Calculations on samarium iron palladium oxide (Sm4Fe3PdO12) (P21/c, monoclinic) with r2SCAN yield a formation energy of -2.62 eV atom⁻¹.
With r2SCAN, we obtain for Zr2ReRh (Pm-3m) a formation energy of -0.64 eV atom⁻¹.
With r2SCAN, we obtain for LiMg2AgC6 (P1) a formation energy of 0.35 eV atom⁻¹.
Calculations on In<sub>5</sub>LuRh (P4/mmm) with r2SCAN yield a formation energy of -0.47 eV atom⁻¹.